At the PBEsol + transition-state theory with r2SCAN vibrations level, Al8Mo3 (space group C2/m, monoclinic) (stoichiometric compound, cell setting with β = 101°) (remark: the same calculation in r2SCAN missed its lab check on diffusion in compounds; a lower path may exist) shows a local Arrhenius slope −kB ∂ln D/∂(1/T) at 300 °C for net-transport, non-tracer D of whole formula units along a of 5.01 eV, a log10 of the mass-transport (not tracer) diffusion coefficient of whole formula units in cm²/s at 100 °C along the a axis of -65.8, a log10 of the mass-transport (not tracer) diffusion coefficient of whole formula units in cm²/s at 300 °C along the a axis of -42.3 and a log10 of the mass-transport (not tracer) diffusion coefficient of whole formula units in cm²/s at 400 °C along the a axis of -35.7.
At the r2SCAN + transition-state theory with r2SCAN vibrations level, Cu3Al (space group Pmmn, orthorhombic) (0.2 at.% Cu excess, a < b) (remark: this method missed its lab check on diffusion in compounds; leaves out a mechanism that could be faster; a lower path may exist) shows a local Arrhenius slope −kB ∂ln D/∂(1/T) at 300 °C for net-transport, non-tracer D of whole formula units along a of 2.36 eV, a log10 of the mass-transport (not tracer) diffusion coefficient of whole formula units in cm²/s at 100 °C along the a axis of -31.1, a log10 of the mass-transport (not tracer) diffusion coefficient of whole formula units in cm²/s at 300 °C along the a axis of -21.0, a log10 of the mass-transport (not tracer) diffusion coefficient of whole formula units in cm²/s at 400 °C along the a axis of -17.8, a D0,a(formula unit), net transport, not tracer of 0.6 cm²/s and a Va of Df.u. parallel to the a-axis (net-transport diffusivity of whole formula units, not tracer) of 0.93 atomic volumes.
At the RPBE + transition-state theory with r2SCAN vibrations level, nickel monoaluminide (space group Pm-3m, cubic) (stoichiometric compound) (remark: the same calculation in r2SCAN missed its lab check on diffusion in compounds; a lower path may exist) shows an Arrhenius activation energy of the mass-transport diffusion coefficient of complete formula units (not a tracer coefficient) at 300 °C of 2.98 eV, a log10 D of whole formula units (D in cm²/s, net transport, not tracer) at 100 °C of -40.5, a log10 D of whole formula units (D in cm²/s, net transport, not tracer) at 300 °C of -26.4 and a log10 D of whole formula units (D in cm²/s, net transport, not tracer) at 400 °C of -22.5.
According to RPBE + transition-state theory with r2SCAN vibrations, palladium monosilicide (space group Pnma, orthorhombic) (Si excess of 0.2 at.%) (remark: the same calculation in r2SCAN missed its lab check on diffusion in compounds; a lower path may exist) has a local Arrhenius slope −kB ∂ln D/∂(1/T) at 300 °C for net-transport, non-tracer D of whole formula units along b of 1.49 eV, a log10[Df.u. (cm² s⁻¹)] for net mass transport, not tracer diffusion, at 100 °C, ∥ b of -24.9, a log10[Df.u. (cm² s⁻¹)] for net mass transport, not tracer diffusion, at 300 °C, ∥ b of -17.8 and a log10[Df.u. (cm² s⁻¹)] for net mass transport, not tracer diffusion, at 400 °C, ∥ b of -15.8.
At the r2SCAN + transition-state theory with r2SCAN vibrations level, Al2Lu (space group Fd-3m, cubic) (Al excess of 0.2 at.%) (remark: this method missed its lab check on diffusion in compounds; a lower path may exist) shows an Arrhenius activation energy of the mass-transport diffusion coefficient of complete formula units (not a tracer coefficient) at 300 °C of 2.32 eV, a log10 D of whole formula units (D in cm²/s, net transport, not tracer) at 100 °C of -36.4, a log10 D of whole formula units (D in cm²/s, net transport, not tracer) at 300 °C of -25.7, a log10 D of whole formula units (D in cm²/s, net transport, not tracer) at 400 °C of -22.5, a frequency factor D0 for net diffusion of complete formula units, not tracer diffusion of 5e-06 cm²/s and an activation volume for net-transport (non-tracer) diffusion of whole formula units of 1.14 atomic volumes.
According to RPBE + transition-state theory with r2SCAN vibrations, CuAl (space group C2/m, monoclinic) (stoichiometric compound, cell setting with β = 125°) (remark: the same calculation in r2SCAN missed its lab check on diffusion in compounds; leaves out a mechanism that could be faster; a lower path may exist) has an Ea(Df.u., ∥ c, 300 °C) for net transport of whole formula units, non-tracer of 1.69 eV, a common logarithm of the c-axis net-transport diffusivity (not the tracer value) of whole formula units in cm²/s at 100 °C of -22.9, a common logarithm of the c-axis net-transport diffusivity (not the tracer value) of whole formula units in cm²/s at 300 °C of -15.0 and a common logarithm of the c-axis net-transport diffusivity (not the tracer value) of whole formula units in cm²/s at 400 °C of -12.8.
According to r2SCAN + transition-state theory with r2SCAN vibrations, AuAl (space group P21/m, monoclinic) (stoichiometric compound, cell setting with β = 92°) (remark: this method missed its lab check on diffusion in compounds; a lower path may exist) has a Arrhenius activation energy at 300 °C of the net-transport (not tracer) diffusivity of whole formula units (across (100)) of 2.10 eV, a log10 of the net-transport (not tracer) diffusivity of whole formula units in cm²/s at 100 °C (across (100)) of -28.8, a log10 of the net-transport (not tracer) diffusivity of whole formula units in cm²/s at 300 °C (across (100)) of -18.9, a log10 of the net-transport (not tracer) diffusivity of whole formula units in cm²/s at 400 °C (across (100)) of -16.2, a frequency factor D0 for net diffusive transport of complete formula units along the normal to (100) (non-tracer) of 0.4 cm²/s and an activation volume of the net-transport (not tracer) diffusivity of whole formula units (across (100)) of 0.99 atomic volumes.
According to RPBE + transition-state theory with r2SCAN vibrations, ruthenium monosilicide (space group Pm-3m, cubic) (Ru excess of 0.2 at.%) (remark: the same calculation in r2SCAN missed its lab check on diffusion in compounds; a lower path may exist) has an Arrhenius activation energy of the mass-transport diffusion coefficient of complete formula units (not a tracer coefficient) at 300 °C of 3.72 eV, a log10 D of whole formula units (D in cm²/s, net transport, not tracer) at 100 °C of -48.9, a log10 D of whole formula units (D in cm²/s, net transport, not tracer) at 300 °C of -31.4 and a log10 D of whole formula units (D in cm²/s, net transport, not tracer) at 400 °C of -26.6.
At the r2SCAN + transition-state theory with r2SCAN vibrations level, hafnium disilicide (space group Cmcm, orthorhombic) (stoichiometric compound) (remark: this method missed its lab check on diffusion in compounds; a lower path may exist) shows an Ea(Df.u., ∥ c, 300 °C) for net transport of whole formula units, non-tracer of 3.88 eV, a common logarithm of the c-axis net-transport diffusivity (not the tracer value) of whole formula units in cm²/s at 100 °C of -52.8, a common logarithm of the c-axis net-transport diffusivity (not the tracer value) of whole formula units in cm²/s at 300 °C of -34.5, a common logarithm of the c-axis net-transport diffusivity (not the tracer value) of whole formula units in cm²/s at 400 °C of -29.5, a pre-exponential factor of the net-transport (non-tracer) diffusion coefficient of whole formula units along the c axis of 0.4 cm²/s and a diffusional activation volume, net transport of stoichiometric formula units rather than tracer, c direction of 1.45 atomic volumes.
According to RPBE + transition-state theory with r2SCAN vibrations, Al3Zr (space group I4/mmm) (stoichiometric crystal, D023 structure) (remark: the same calculation in r2SCAN missed its lab check on diffusion in compounds; may not be converged with the cell's size; a lower path may exist) has an Ea(Df.u., ∥ c, 300 °C) for net transport of whole formula units, non-tracer of 4.88 eV, a common logarithm of the c-axis net-transport diffusivity (not the tracer value) of whole formula units in cm²/s at 100 °C of -64.7, a common logarithm of the c-axis net-transport diffusivity (not the tracer value) of whole formula units in cm²/s at 300 °C of -41.7 and a common logarithm of the c-axis net-transport diffusivity (not the tracer value) of whole formula units in cm²/s at 400 °C of -35.3.
According to PBEsol + transition-state theory with r2SCAN vibrations, CaSi2 (space group R-3m) (0.2 at.% excess Ca) (remark: the same calculation in r2SCAN missed its lab check on diffusion in compounds; a lower path may exist) has an Ea(Df.u., ∥ c, 300 °C) for net transport of whole formula units, non-tracer of 4.63 eV, a common logarithm of the c-axis net-transport diffusivity (not the tracer value) of whole formula units in cm²/s at 100 °C of -61.2, a common logarithm of the c-axis net-transport diffusivity (not the tracer value) of whole formula units in cm²/s at 300 °C of -39.3 and a common logarithm of the c-axis net-transport diffusivity (not the tracer value) of whole formula units in cm²/s at 400 °C of -33.3.
According to PBEsol + transition-state theory with r2SCAN vibrations, pentatitanium trisilicide (space group P63/mcm, hexagonal) (Si excess of 0.2 at.%) (remark: the same calculation in r2SCAN missed its lab check on diffusion in compounds; a lower path may exist) has an activation energy for net-transport (non-tracer) diffusion of whole formula units in the basal plane at 300 °C of 5.03 eV, a common logarithm of the basal-plane net-transport diffusivity (not the tracer value) of whole formula units in cm²/s at 100 °C of -68.8, a common logarithm of the basal-plane net-transport diffusivity (not the tracer value) of whole formula units in cm²/s at 300 °C of -45.1 and a common logarithm of the basal-plane net-transport diffusivity (not the tracer value) of whole formula units in cm²/s at 400 °C of -38.5.
At the RPBE + transition-state theory with r2SCAN vibrations level, Pd2Al3 (space group P-3m1, trigonal) (Pd excess of 0.2 at.%) (remark: the same calculation in r2SCAN missed its lab check on diffusion in compounds; a lower path may exist) shows an Ea(Df.u., ∥ c, 300 °C) for net transport of whole formula units, non-tracer of 3.52 eV, a common logarithm of the c-axis net-transport diffusivity (not the tracer value) of whole formula units in cm²/s at 100 °C of -43.9, a common logarithm of the c-axis net-transport diffusivity (not the tracer value) of whole formula units in cm²/s at 300 °C of -27.4 and a common logarithm of the c-axis net-transport diffusivity (not the tracer value) of whole formula units in cm²/s at 400 °C of -22.8.
According to RPBE + transition-state theory with r2SCAN vibrations, tantalum trialuminide (space group I4/mmm, tetragonal) (D0_22 structure, 0.2 at.% excess Al) (remark: the same calculation in r2SCAN missed its lab check on diffusion in compounds; a lower path may exist) has an Ea(Df.u., ∥ c, 300 °C) for net transport of whole formula units, non-tracer of 4.97 eV, a common logarithm of the c-axis net-transport diffusivity (not the tracer value) of whole formula units in cm²/s at 100 °C of -66.6, a common logarithm of the c-axis net-transport diffusivity (not the tracer value) of whole formula units in cm²/s at 300 °C of -43.2 and a common logarithm of the c-axis net-transport diffusivity (not the tracer value) of whole formula units in cm²/s at 400 °C of -36.7.
According to PBEsol + transition-state theory with r2SCAN vibrations, ScAl (space group Pm-3m) (0.2 at.% excess Sc) (remark: the same calculation in r2SCAN missed its lab check on diffusion in compounds; a lower path may exist) has an Arrhenius activation energy of the mass-transport diffusion coefficient of complete formula units (not a tracer coefficient) at 300 °C of 2.72 eV, a log10 D of whole formula units (D in cm²/s, net transport, not tracer) at 100 °C of -36.8, a log10 D of whole formula units (D in cm²/s, net transport, not tracer) at 300 °C of -24.3 and a log10 D of whole formula units (D in cm²/s, net transport, not tracer) at 400 °C of -20.8.
At the r2SCAN + transition-state theory with r2SCAN vibrations level, ditantalum silicide (space group I4/mcm, tetragonal) (stoichiometric compound) (remark: this method missed its lab check on diffusion in compounds; a lower path may exist) shows an activation energy for net-transport (non-tracer) diffusion of whole formula units in the basal plane at 300 °C of 6.79 eV, a common logarithm of the basal-plane net-transport diffusivity (not the tracer value) of whole formula units in cm²/s at 100 °C of -90.0, a common logarithm of the basal-plane net-transport diffusivity (not the tracer value) of whole formula units in cm²/s at 300 °C of -58.0, a common logarithm of the basal-plane net-transport diffusivity (not the tracer value) of whole formula units in cm²/s at 400 °C of -49.1, a basal-plane Arrhenius prefactor of the formula-unit diffusivity for net mass transport, non-tracer of 50 cm²/s and an activation volume of the effective mass-transport diffusion coefficient of complete formula units, non-tracer, ⊥ c of 1.16 atomic volumes.
At the PBEsol + transition-state theory with r2SCAN vibrations level, Al3Y (space group P63/mmc, hexagonal) (stoichiometric compound) (remark: the same calculation in r2SCAN missed its lab check on diffusion in compounds; a lower path may exist) shows an activation energy for net-transport (non-tracer) diffusion of whole formula units in the basal plane at 300 °C of 5.42 eV, a common logarithm of the basal-plane net-transport diffusivity (not the tracer value) of whole formula units in cm²/s at 100 °C of -68.8, a common logarithm of the basal-plane net-transport diffusivity (not the tracer value) of whole formula units in cm²/s at 300 °C of -43.4 and a common logarithm of the basal-plane net-transport diffusivity (not the tracer value) of whole formula units in cm²/s at 400 °C of -36.3.
According to r2SCAN + transition-state theory with r2SCAN vibrations, Al5W (space group P6322) (stoichiometric crystal) (remark: this method missed its lab check on diffusion in compounds; a lower path may exist) has an activation energy for net-transport (non-tracer) diffusion of whole formula units in the basal plane at 300 °C of 4.99 eV, a common logarithm of the basal-plane net-transport diffusivity (not the tracer value) of whole formula units in cm²/s at 100 °C of -65.7, a common logarithm of the basal-plane net-transport diffusivity (not the tracer value) of whole formula units in cm²/s at 300 °C of -42.1, a common logarithm of the basal-plane net-transport diffusivity (not the tracer value) of whole formula units in cm²/s at 400 °C of -35.6, a basal-plane Arrhenius prefactor of the formula-unit diffusivity for net mass transport, non-tracer of 60 cm²/s and an activation volume of the effective mass-transport diffusion coefficient of complete formula units, non-tracer, ⊥ c of 0.58 atomic volumes.
According to RPBE + transition-state theory with r2SCAN vibrations, Pt2Al3 (space group P-3m1, trigonal) (Al excess of 0.2 at.%) (remark: the same calculation in r2SCAN missed its lab check on diffusion in compounds; a lower path may exist) has an activation energy for net-transport (non-tracer) diffusion of whole formula units in the basal plane at 300 °C of 2.30 eV, a common logarithm of the basal-plane net-transport diffusivity (not the tracer value) of whole formula units in cm²/s at 100 °C of -34.9, a common logarithm of the basal-plane net-transport diffusivity (not the tracer value) of whole formula units in cm²/s at 300 °C of -24.0 and a common logarithm of the basal-plane net-transport diffusivity (not the tracer value) of whole formula units in cm²/s at 400 °C of -21.0.
At the PBEsol + transition-state theory with r2SCAN vibrations level, Ni2Si (space group Pnma) (stoichiometric crystal) (remark: the same calculation in r2SCAN missed its lab check on diffusion in compounds; a lower path may exist) shows an Ea(Df.u., ∥ c, 300 °C) for net transport of whole formula units, non-tracer of 3.01 eV, a common logarithm of the c-axis net-transport diffusivity (not the tracer value) of whole formula units in cm²/s at 100 °C of -42.3, a common logarithm of the c-axis net-transport diffusivity (not the tracer value) of whole formula units in cm²/s at 300 °C of -28.1 and a common logarithm of the c-axis net-transport diffusivity (not the tracer value) of whole formula units in cm²/s at 400 °C of -24.2.
According to PBEsol + transition-state theory with r2SCAN vibrations, yttrium monosilicide (space group Cmcm, orthorhombic) (Si excess of 0.2 at.%) (remark: the same calculation in r2SCAN missed its lab check on diffusion in compounds; a lower path may exist) has a local Arrhenius slope −kB ∂ln D/∂(1/T) at 300 °C for net-transport, non-tracer D of whole formula units along a of 2.91 eV, a log10 of the mass-transport (not tracer) diffusion coefficient of whole formula units in cm²/s at 100 °C along the a axis of -41.8, a log10 of the mass-transport (not tracer) diffusion coefficient of whole formula units in cm²/s at 300 °C along the a axis of -28.0 and a log10 of the mass-transport (not tracer) diffusion coefficient of whole formula units in cm²/s at 400 °C along the a axis of -24.2.
According to RPBE + transition-state theory with r2SCAN vibrations, Ni5Al3 (space group Cmmm, orthorhombic) (stoichiometric, a < b) (remark: the same calculation in r2SCAN missed its lab check on diffusion in compounds; a lower path may exist) has an Ea(Df.u., ∥ c, 300 °C) for net transport of whole formula units, non-tracer of 2.63 eV, a common logarithm of the c-axis net-transport diffusivity (not the tracer value) of whole formula units in cm²/s at 100 °C of -36.5, a common logarithm of the c-axis net-transport diffusivity (not the tracer value) of whole formula units in cm²/s at 300 °C of -24.1 and a common logarithm of the c-axis net-transport diffusivity (not the tracer value) of whole formula units in cm²/s at 400 °C of -20.7.
According to r2SCAN + transition-state theory with r2SCAN vibrations, Al3Ni (space group Pnma) (0.2 at.% excess Ni) (remark: this method missed its lab check on diffusion in compounds; leaves out a mechanism that could be faster; a lower path may exist) has an Ea(Df.u., ∥ c, 300 °C) for net transport of whole formula units, non-tracer of 1.72 eV, a common logarithm of the c-axis net-transport diffusivity (not the tracer value) of whole formula units in cm²/s at 100 °C of -25.9, a common logarithm of the c-axis net-transport diffusivity (not the tracer value) of whole formula units in cm²/s at 300 °C of -17.8, a common logarithm of the c-axis net-transport diffusivity (not the tracer value) of whole formula units in cm²/s at 400 °C of -15.5, a pre-exponential factor of the net-transport (non-tracer) diffusion coefficient of whole formula units along the c axis of 0.002 cm²/s and a diffusional activation volume, net transport of stoichiometric formula units rather than tracer, c direction of 0.13 atomic volumes.
According to r2SCAN + transition-state theory with r2SCAN vibrations, cobalt monosilicide (space group P213, cubic) (stoichiometric compound) (remark: this method missed its lab check on diffusion in compounds; a lower path may exist) has an Arrhenius activation energy of the mass-transport diffusion coefficient of complete formula units (not a tracer coefficient) at 300 °C of 3.38 eV, a log10 D of whole formula units (D in cm²/s, net transport, not tracer) at 100 °C of -46.3, a log10 D of whole formula units (D in cm²/s, net transport, not tracer) at 300 °C of -30.4, a log10 D of whole formula units (D in cm²/s, net transport, not tracer) at 400 °C of -26.0, a frequency factor D0 for net diffusion of complete formula units, not tracer diffusion of 0.2 cm²/s and an activation volume for net-transport (non-tracer) diffusion of whole formula units of 2.02 atomic volumes.